DFT results

PBE run on tetragonal tungstia [#130], (100) face, t_film = 5.3 Å (remark: doubtful: it includes the strain energy of another functional's geometry) finished: E_surf = 0.76 J m⁻²
PBE+D3(BJ) run on monoclinic Al1 Ta1 Te4 [#10] (remark: without LO-TO splitting) finished: highest phonon wavenumber at q = 0 (without LO–TO splitting) = 280 cm⁻¹
PBEsol+D3 run on trigonal Al1 In3 P4 [#156], (11-20) face, t_film = 6.1 Å finished: IP = 5.43 eV
PBEsol run on orthorhombic Si4 Ti1 V1 [#38], (010) face, t_film = 3.5 Å finished: mean nearest-neighbour (NN) spacing = 2.451 Å, slab thickness d between the centres of the outermost atoms = 2.768 Å, separation of the closest pair of atoms = 2.381 Å
PBE run on cubic strontium titanium trioxide [#221], neutral Sr on the Ti site, calculated in a cell of 40 atoms (remark: doubtful: the moment doesn't fit the electron count, so bands are partly filled on this k-mesh) finished: total spin magnetic moment of the cell = 0.671 μB, largest on-site spin moment = 0.089 μB
r²SCAN+D4 run on SeS3 [Im-3m] finished: E_f = 0.47 eV/atom
r²SCAN+D4 run on B4 magnesium monoxide, (11-20) face, t_film = 6.6 Å finished: electron affinity = 2.15 eV; vs experiment: MgO (rocksalt, Fm-3m): electron affinity = 0.85 eV (300 K)
MACE-MPA-0+D3(BJ) (machine-learned potential) run on monoclinic Hf1 S2 Se2 Sn1 [#6] finished: lowest q = 0 optical phonon frequency ν_opt (minus sign if imaginary) = 55.39 cm⁻¹